Computed values

IrGe in Pnma, #62 was studied in r2SCAN, where its ρ equals 14.05 g/cc, its decomposition energy ΔEd (compound minus competing phases) equals -17 meV per atom, its E_coh equals 5.82 eV per atom and its electronic DOS g(EF) equals 0.52 per eV per atom. Within r2SCAN, Mg2Ag3Ga in Cmmm is found to have a ρ of 7.00 g/cc, a decomposition energy ΔEd (compound minus competing phases) of 23 meV per atom, an E_coh of 2.61 eV per atom and an electronic DOS g(EF) of 0.26 per eV per atom. RuW12Mo11O48 in Cmmm, #65 was studied in r2SCAN+U, where its ρ equals 8.12 g/cc. Within r2SCAN, CaBi2Se2F4 in I4/mmm, #139 is found to have a ρ of 7.29 g/cc, a decomposition energy ΔEd (compound minus competing phases) of 63 meV per atom and an E_coh of 3.96 eV per atom. LiYCu2Sb2 in P-3m1 was studied in r2SCAN+rVV10, where its ρ equals 6.70 g/cc, its decomposition energy ΔEd (compound minus competing phases) equals 22 meV per atom, its E_coh equals 3.92 eV per atom and its electronic DOS g(EF) equals 0.08 per eV per atom. Within HSEsol, Y7In8VTe16 in R-3m, #166 is found to have a ρ of 5.93 g/cc and a decomposition energy ΔEd (compound minus competing phases) of 46 meV per atom. MgRuSn2 in Fm-3m, #225 was studied in r2SCAN, where its ρ equals 8.05 g/cc, its E_coh equals 3.52 eV per atom and its electronic DOS g(EF) equals 0.424 per eV per atom. Nb5CuSn3 in P63/mcm, #193 was studied in r2SCAN+rVV10, where its ρ equals 8.97 g/cc, its decomposition energy ΔEd (compound minus competing phases) equals -1 meV per atom, its E_coh equals 5.58 eV per atom and its electronic DOS g(EF) equals 0.49 per eV per atom.